FePt2Ni in I-4m2, (100) slab, 9.3 Å thick film
functional: HSE
remark: doubtful: it includes the strain energy of another functional's geometry
surface energy γ: 1.98 J/m^2

ZrS2, Cl on the S site in a sheet, 1 in every 24 substituted
functional: DFT-LDA
remark: doubtful
work function: 5.45 eV

TaW2 in I4/mmm, vanadium on the W site, 1 in every 18 substituted
functional: r²SCAN
near-Fermi-level density of states (DOS, window half-width ≈ 0.4 eV): 0.527 states/eV per atom

Fe2AgS3 in P21/c, (001) slab, 10.6 Å thick film
functional: PBEsol+DMFT
maximum dynamically screened moment of a d shell in the paramagnetic state: 2.216 μB
maximum equal-time d-shell moment: 2.595 μB

Nb3S in C2, Zr on the Nb site (4-fold site), 1 in every 24 substituted
functional: r²SCAN+SOC
remark: doubtful: it includes the strain energy of another functional's geometry
substitution energy E_sub: -0.46 eV

ZrSn2Se6, free-standing 2D crystal
functional: GGA-PBEsol
ionization energy: 6.05 eV

YRhAl5 in P4/mmm, Cd on the Al site (12-fold site), 5% Cd-doped
functional: HISS
near-Fermi-level density of states (DOS, window half-width ≈ 0.4 eV): 0.205 states/eV per atom

LaYAuSi3 in Fmmm, neutral antisite Si on the Au sublattice, 24 atoms per supercell, pure elements as reference
functional: r²SCAN
remark: doubtful
formation energy E_f: 1.42 eV

Nb2CSe2 in R-3m, free-standing 2D crystal, number of layers: 3
functional: MGGAC
remark: doubtful: the differences between the cells may be largely numerical noise or rounding
work function: 5.50 eV

SrLa3Au4 in P4/mmm
functional: AM05
near-Fermi-level density of states (DOS, window half-width ≈ 0.4 eV): 0.810 states/eV per atom

Ba2AgZn3Sb4 in C222, Sn on the Sb site (site 1 of 3), 1 in every 12 substituted
functional: r²SCAN
substitution energy E_sub: 0.23 eV

AuCu8 in I4/mmm
functional: GGA-PBEsol
lowest zone-centre optic mode frequency (negative when imaginary): 109.1 cm^-1

Ca4InSnGe4 in P4/m
functional: GGA-PBEsol
heat of formation: -0.60 eV atom⁻¹

PbCd2Se3 in C2/c
functional: MACE-MPA-0 (machine-learned potential)
G_H: 22.56 GPa
Young's modulus E in the Hill approximation: 58.30 GPa
ν_VRH: 0.292
longitudinal acoustic velocity (polycrystalline average): 3.267 km/s
S-wave velocity of the polycrystalline material: 1.771 km/s
Debye temperature from elastic constants: 199.3 K

BaPd2Au in R-3m, (11-20) surface, 6.9 Å film
functional: HISS
near-Fermi-level density of states (DOS, window half-width ≈ 0.2 eV): 0.261 states/eV per atom

Co3Cu4 in I4mm, (100) surface, 6.2 Å film
functional: GGA-PBEsol
near-Fermi-level density of states (DOS, window half-width ≈ 0.2 eV): 0.842 states/eV per atom
near-E_F spin polarization: -56.70 %
highest spin moment of any atom: 1.831 μB

LaAgCu, (110)-oriented film, roughly 8 angstroms thick, using the ordered phase's crystallographic axes
functional: HISS
near-Fermi-level density of states (DOS, window half-width ≈ 0.2 eV): 0.559 states/eV per atom

Co2Ga2Ge in P-3m1, (10-10) surface, 10.2 Å film
functional: HSE
remark: doubtful: it includes the strain energy of another functional's geometry
surface energy γ: 1.89 J/m^2

NbMo11Al4 in Amm2, Cd on the Al site (next to 11 Mo and 1 Nb), 1 in every 8 substituted
functional: r²SCAN
near-Fermi-level density of states (DOS, window half-width ≈ 0.4 eV): 0.406 states/eV per atom

YAu3Ga2 in P-1, neutral antisite Y on the Au sublattice (next to 3 Au, 5 Ga and 2 Y), 24 atoms per supercell, pure elements as reference
functional: HSE
remark: doubtful: it includes the strain energy of another functional's geometry
formation energy E_f: 0.42 eV

InGa5Se2S4 in Cm
functional: DFT-LDA
calculated band gap: 1.02 eV

ScBiSe in P4/nmm, (110) surface, 10.8 Å film
functional: HSE
remark: doubtful: it includes the strain energy of another functional's geometry
surface energy γ: 0.34 J/m^2

Ti2Ge in I4/mmm
functional: DFT-LDA
near-Fermi-level density of states (DOS, window half-width ≈ 0.4 eV): 0.957 states/eV per atom

Sc6Ga2O in Fm-3m, neutral Sc vacancy, 36-atom cell, from the pure elements
functional: GGA-PBEsol
formation energy E_f: 1.28 eV